CdZn2Sc2O6 (R3m, no. 160) was studied in DFT (PBEsol), where its volume equals 13 Å³ per atom.